compound  space group  method  density of states at the Fermi level [per eV per atom]
CaLa2GaO  P4/mmm  DFT (r2SCAN)  0.47
SrRu2AsP  I4mm  DFT (r2SCAN)  0.33
Fe4Rh3Pd  P4/mmm  DFT (r2SCAN)  0.73
V4CrCo  P4/mmm  DFT (r2SCAN)  0.75
BaSrPd2As4  Amm2  DFT (r2SCAN)  0.30
Ca2Ni5Cu5  Pmmm  DFT (r2SCAN)  0.47
TiW4Cr  C2/m  DFT (r2SCAN)  0.50
Ca8Ir2Ag  Cm  DFT (r2SCAN)  0.49
Pd2Se3S  C2/m  r²SCAN+rVV10  0.38
URu4B4  I41/acd  DFT (r2SCAN)  0.056
Zr2AgZn  P4/mmm  DFT (r2SCAN)  0.81
MnZn2Ga  P4/mmm  DFT (r2SCAN)  0.31
LaAu2Sn  Fm-3m  DFT (r2SCAN)  0.38
Y2Cu3Sn6  I4mm  DFT (r2SCAN)  0.28
Ta2VIr  Fm-3m  DFT (r2SCAN)  0.28
Ba3Pd4Al4  Immm  DFT (r2SCAN)  0.34
La2PdPt3Si4  P-4m2  DFT (r2SCAN)  0.49
CaNi  R-3m  r²SCAN+rVV10  0.67
Cu3AsO4  I-42m  DFT (r2SCAN)  0.25
HfCuZn2  Cmcm  DFT (r2SCAN)  0.43
LaYSc2  Fm-3m  DFT (r2SCAN)  1.16
HoCuIn  P-62m  DFT (r2SCAN)  0.35
SrNi2RhGa4  R-3m  DFT (r2SCAN)  0.42
ScTaPt4  C2/m  DFT (r2SCAN)  0.54